Simulation summary

When cubic Cs2MnSnBr6 [Fm-3m] is calculated with r2SCAN+SOC, the orbital moments (spins along [1 1 −1], Mn) is 0.015 μB and the orbital moments (spins along [1 −1 0], Mn) is 0.015 μB.
When tetragonal Ba5Sb2O2 [P4/mmm] is calculated with HSE06+SOC, the undoped conductivity over relaxation time (300 K) is 1.5e-06 ×10¹⁸ per Ω m s.
When 197Au Mössbauer spectroscopy of hexagonal ScHfAu2Ga2 [P-6m2] is calculated with r²SCAN, the quadrupole splitting (Au) is 2.42 mm/s, the field gradient Vzz (Au) is 22.8 ×10²¹ V/m² and the field gradient's asymmetry (Au) is 0.00.
When n-type carriers in chekhovichite (Bi2Te2O5(TeO3)2) is calculated with r2SCAN+SOC (remark: The electrons are so heavy that they may hop rather than move in bands, which the calculation assumes), the Seebeck coefficient at 300 K (doping 1e+18 per cm³) is -686 μV/K, the Seebeck coefficient at 300 K (doping 1e+19 per cm³) is -488 μV/K, the Seebeck coefficient at 300 K (doping 1e+20 per cm³) is -290 μV/K and the Seebeck coefficient at 300 K (doping 1e+21 per cm³) is -104 μV/K.